DFT results

Au1 In1 S2 [R-3m, No. 166], +1% [0001] uniaxial strain / DFT-PBEsol / energy relative to the unstrained structure: 1.379 meV/atom / applied uniaxial stress (σ > 0 for tension): 1.907 GPa
Ga1 In2 N5 Y2 [R-3m, No. 166], biaxially strained by -0.75% in the (10-10) plane / CHGNet 0.3.0 (machine-learned potential) / energy relative to the unstrained structure: 0.123 meV/atom / average in-plane stress (tensile positive): -0.741 GPa
Pb4 S4 Se1 Sn1 [R-3m, No. 166], biaxially strained by -2% in the (0001) plane / PET-MAD-S 1.6 (machine-learned potential) / energy relative to the unstrained structure: 4.695 meV/atom / average in-plane stress (tensile positive): -1.388 GPa
Sr2Ca2SbBiO [I4mm], -1% uniaxial strain along [001] / MS-PBEl / energy relative to the unstrained structure: 0.694 meV/atom / applied uniaxial stress (σ > 0 for tension): -0.706 GPa